At the Stillinger-Weber (force field) level, a (010)-oriented Hg2ZnTe3 surface in Cc, monoclinic (thickness t = 6.8 Å) shows a surface energy of 0.55 J/m². At the DFT (PBEsol) level, the neutral point defect V_F in LiSrZnF6 in P312, trigonal (27-atom supercell, elemental reference states) shows a defect formation energy of 0.41 eV. According to r²SCAN+rVV10, a (11-20)-oriented B4PAs2Sb surface in R3m, rhombohedral (thickness t = 8.5 Å) has an ionization potential of 5.23 eV. According to MGGAC, the (001) surface plane of padmaite (PdBiSe) (thickness t = 6.4 Å) has an ionization potential of 4.93 eV. At the hybrid DFT (HSE06) level, a (10-10)-oriented ReB2-type ruthenium diboride surface in P63/mmc, hexagonal (thickness t = 10.0 Å) (remark: doubtful: it includes the strain energy of another functional's geometry) shows a surface energy of 2.35 J/m². At the DFT (PBEsol) level, a (010)-oriented TaWMo3 surface in Cm, monoclinic (thickness t = 4.5 Å) shows a work function of 4.54 eV. At the DFT (PBEsol) level, K substituting for Sr in SrMg6Ag2 in P4/mmm (1 in 4) shows a substitution energy of 1.33 eV. According to hybrid DFT (HSE06), the (001) surface of InSn3Bi in P21/m (8.7 Å film) (remark: doubtful: it includes the strain energy of another functional's geometry) has a surface energy of 0.32 J/m². According to DFT (r2SCAN), LiZn2GaSe4 in I-42m, tetragonal has a calculated widest gap near the Fermi level of 2.232 eV and a calculated gap between filled and empty levels of 2.232 eV. At the DFT (LDA) level, a (11-20) film of SrPdSb (about 9 Å thick (on the ordered crystal's own axes)) shows a density of states within about 0.2 eV of the Fermi level of 0.715 states/eV per atom. At the DFT (r2SCAN) level, a (11-20)-oriented ordered Cd0.2Zn0.8S0.4Se0.6 surface in R3m, rhombohedral (thickness t = 6.0 Å) shows a calculated smallest direct gap of 2.410 eV. According to DFT (r2SCAN), ordered TiTa0.5Nb1.5 in P-1, triclinic has a lattice constant a of 5.390 Å, a lattice constant b of 5.733 Å, a lattice constant c of 7.325 Å, a density of 8.690 g/cm³, a mean distance to the nearest neighbour of 2.788 Å and a shortest distance between two atoms of 2.749 Å. According to r²SCAN+rVV10+SOC, a (110)-oriented Pb4CdS5 surface in I4, tetragonal (thickness t = 6.5 Å) (remark: doubtful: it includes the strain energy of another functional's geometry) has a surface energy of 0.33 J/m². According to HSEsol, the (11-20) surface of InAl3P3Sb in R3m (10.1 Å film) has an ionization potential of 5.39 eV. According to DFT (PBEsol), a (110)-oriented YSc2Pd3 surface in P4/mmm, tetragonal (thickness t = 7.1 Å) has a surface energy of 1.24 J/m². According to DFT (LDA), the neutral point defect H_i in HfSn3O8 in Immm, orthorhombic (24-atom supercell, elemental reference states) (remark: doubtful: it includes the strain energy of another functional's geometry) has a defect formation energy of 0.72 eV. According to DFT (PBEsol), the point defect F_S (next to 2 Hf and 1 Zr) in a sheet of ordered Hf0.5Zr0.5SSe (sublattice concentration 1/12) has a substitution energy of -2.02 eV. According to PBEsol+DMFT, CoCuIn2 in P6/mmm, hexagonal has a largest lasting moment of a d shell in the paramagnet of 0.823 μB and a largest instantaneous moment of a d shell of 1.560 μB. At the hybrid DFT (HSE06) level, the neutral point defect W_i in Ba2La2ZnW2O12 in R-3, rhombohedral (38-atom supercell, elemental reference states) (remark: doubtful: it includes the strain energy of another functional's geometry) shows a defect formation energy of 5.35 eV. According to DFT (LDA), the neutral point defect Ge_Zn (5-fold site) in Sr2Zn3SnGe4 in P-4m2, tetragonal (cell size N_atoms = 30) has a density of states within about 0.4 eV of the Fermi level of 0.276 states/eV per atom. At the hybrid DFT (HSE06) level, Ba4SbI5 in C2/m, monoclinic shows a calculated smallest direct gap of 2.086 eV. At the r²SCAN+D3(BJ) level, a sheet of SiAsS in P-1 (2 layers) shows an electron affinity of 3.80 eV. According to r²SCAN+rVV10, a neutral La vacancy (next to 3 Bi and 3 Te) in La8SnBi3Te4 in R-3m (32-atom cell, from the pure elements) has a defect formation energy of 2.99 eV. At the hybrid DFT (HSE06) level, the point defect Se_Cu in copper molybdate-III in P-1, triclinic (sublattice concentration 1/4) (remark: not the ground state) shows a calculated gap between filled and empty levels of 0.781 eV, a net spin moment of the cell of 1 μB and a largest spin moment on one atom of 0.778 μB. At the hybrid DFT (HSE06) level, the (010) surface plane of Cs2S (cesium sulfide) in Pnma, orthorhombic (thickness t = 13.2 Å) shows an electron affinity of 0.94 eV. According to MACE-MPA-0 (machine-learned potential), ordered Ta0.5Nb0.5MoP2 in P3m1, trigonal has a shear modulus (Hill average) of 129.3 GPa, a Young's modulus (Hill average) of 323.8 GPa, an elastic constant C11 of 349.1 GPa, an elastic constant C12 of 135.0 GPa, an elastic constant C13 of 144.4 GPa and an elastic constant C33 of 424.7 GPa. According to DFT (LDA), the (010) surface of Cs2Zn2STe2 in C2/m (11.0 Å film) (remark: doubtful: it includes the strain energy of another functional's geometry) has a surface energy of 0.33 J/m². At the DFT (r2SCAN) level, Zn substituting for Ir (8-fold site) in Ir2PtNiAl4 in P4mm (1 in 8) shows a lattice constant a of 2.931 Å, a lattice constant c of 12.44 Å, a mean distance from the doped site to its 8 nearest neighbours of 2.658 Å and a change in volume per atom of 0.723 %. At the hybrid DFT (HSE06) level, a (110)-oriented Sc3Pd2Zn surface in P4/mmm, tetragonal (thickness t = 4.7 Å) shows a work function of 3.44 eV. At the DFT (r2SCAN) level, the point defect Si_Ga in Sc2Cu3Ga in R-3m, rhombohedral (sublattice concentration 1/4) shows a lattice constant a of 5.069 Å, a lattice constant c of 12.22 Å, a mean distance from the doped site to its 6 nearest neighbours of 2.476 Å and a change in volume per atom of -0.976 %. According to r²SCAN+rVV10, a (10-10)-oriented ScZn2 surface in P63/mmc, hexagonal (thickness t = 9.0 Å) has a density of states within about 0.2 eV of the Fermi level of 0.734 states/eV per atom. At the SevenNet-l3i5 (machine-learned potential) level, RuCo4NiCu2 in Immm, orthorhombic shows a bulk modulus of 229 GPa.